DFT results

HSE06+D3(BJ) predicts that a neutral V$_{\mathrm{Ba}}$ center in barium lead iodide BaPb$_2$I$_6$ (R-3m, no. 166) (36-atom cell) has a computed maximum bandgap in the neighbourhood of the Fermi energy of 2.524 eV, a computed ε(lowest unoccupied) − ε(highest occupied) of 0.000 eV, a net spin magnetization integrated over the cell of 2 μB and a max. atomic spin moment m$_s$ of 0.273 μB.
GAM predicts that the (110) face of AgCu$_2$Al intermetallic (P4mm, no. 99) (8.7 Å film) (remark: doubtful: it includes the strain energy of another functional's geometry) has a surface energy of 1.23 J m⁻².
HSE gives a neutral V$_{\mathrm{Zn}}$ center (site 2 of 5) in ordered Mg$_{0.375}$Zn$_{0.625}$S$_{0.625}$Se$_{0.375}$ (P3m1, no. 156) (48-atom cell) a computed maximum bandgap in the neighbourhood of the Fermi energy of 2.541 eV and a computed ε(lowest unoccupied) − ε(highest occupied) of 0.000 eV.
HSE predicts that the (10-10) face of Ti$_2$PtAl$_3$ intermetallic (P6$_3$/mmc, no. 194) (4.5 Å film) has a total magnetic moment per atom of 0.50 μB per atom.
HSE predicts that the (101) face of strontium aluminum oxide Sr$_3$Al$_2$O$_6$ (I4/mmm, no. 139) (11.0 Å film) has a surface energy of 0.93 J m⁻².
r²SCAN+SOC predicts that a La$_{\mathrm{Sr}}$ center in Sr$_2$Zn$_4$AlSn$_3$ intermetallic (P-4m2, no. 115) (1 in 8) (remark: doubtful) has a N(E) within ~0.4 eV of E$_F$ of 0.213 states/eV per atom.
EAM (force field) predicts that Co$_2$Pd$_3$Ni$_2$ intermetallic (R3m, no. 160) has a bulk modulus B of 169 GPa.
HSE gives the (10-10) face of Sc$_3$RuPt$_2$ intermetallic (P-3m1, no. 164) (7.9 Å film) a computed bandgap of 0.00 eV.